{"formula": "the gas-phase dissociative ionization e⁻ + TeMe(SMe) → Te(SMe)⁺ + CH3 + 2 e⁻", "xc": "r2SCAN-D4//ωB97X-D3(BJ)", "remark": "not checked against measurements; a ground state's spin is unsure", "minimum energy thermochemically required for the reaction at 0 K [eV]": 10.01}
{"formula": "the gas-phase dissociative ionization e⁻ + Sr(O2CH) → Sr + O2CH⁺ (rearranged) + 2 e⁻", "xc": "ωB97M-V//ωB97X-D3(BJ)", "remark": "not checked against measurements", "minimum energy thermochemically required for the reaction at 0 K [eV]": 12.10}
{"formula": "an interstitial O2 molecule in amorphous In-Ga-Zn oxide (In:Ga:Zn = 4:2:3)", "case": "at a site beside a void where it rests at charge -1 as a superoxide ion, with O bonded to Zn at 2.10 Å, Zn at 2.17 Å, and O bonded to Zn at 2.05 Å, Zn at 2.48 Å", "xc": "HISS", "remark": "a learned potential made the glass; not checked against measurements, and a related check on crystals missed; one site in one model; includes a lasting rearrangement of the glass", "(−/2−) thermodynamic transition level below the conduction band edge [eV]": 0.64}
{"formula": "pristine Rh(111)", "case": "Co atom (in C6H5CoO; bonded to 6 C, and to 2 Rh of the surface) of the adsorbed product of the step CoCp(CO)2 → Co(C5H5)(CO)* + CO*, adsorbed at a surface density of 1.01 × 10¹⁴ per cm²", "xc": "RPBE ΔSCF on r2SCAN+rVV10 geometries", "remark": "not checked against measurements; the product may have lower forms; less sure for a transition metal in a compound", "core-level Co 2p3/2 binding-energy shift (relative to Co bonded to 7 C in gaseous CoCp(CO)2, after adding the adsorbate-free surface's work function) [eV]": -2.64}
{"formula": "clean Si0.25Ge0.75(001)-(2×1) surface, pseudomorphically strained to Si (−3.0% strain)", "case": "reaction AsH3(g) → AsH2* + H* (dissociative adsorption) at the two atoms of one dimer (bare Si and bare Si), surface supercell of 2.36 nm²", "xc": "r2SCAN+rVV10", "remark": "this method missed its lab check on barriers; one random arrangement of the alloy", "surface reaction barrier from the adsorbed reactant, E_act [eV]": 0.58, "ΔE‡ measured from the infinitely separated reactants [eV]": -0.35, "ΔE‡_rev [eV]": 2.09}
{"formula": "gaseous Ge(OH)(Me-amd)", "case": "name: (N,N'-dimethylacetamidinato)(hydroxo)germanium", "xc": "ωB97M-V without VV10//ωB97X-D3(BJ)", "magnitude of the dipole moment [D]": 5.06}
{"formula": "Mg impurity at the coincidence-matched Cu(111)/bilayer-graphene heterointerface", "case": "one solute atom per 0.66 nm², matched at 12:13 surface cells, rotated by 16.1°, graphene strained by -1.5% and -1.5%", "xc": "RPBE+D4", "remark": "the same calculation in r2SCAN missed its lab check; an idealized interface, with no sites tried inside the graphene", "Rice-Wang change in cleavage work per impurity atom (negative when embrittling), impurity left on the Cu side of the cleaved interface [eV]": -0.17}
{"formula": "isolated neutral Sn–Sb atom pair", "case": "classical trajectories on the repulsive branch of the lowest potential curve found, at the stated c.m. energy", "xc": "scalar-relativistic PBE0", "remark": "not checked against measurements", "diffusion cross section at 100 eV [Å²]": 5.54, "diffusion cross section at 300 eV [Å²]": 3.63, "diffusion cross section at 1000 eV [Å²]": 2.07, "diffusion cross section at 3000 eV [Å²]": 1.12}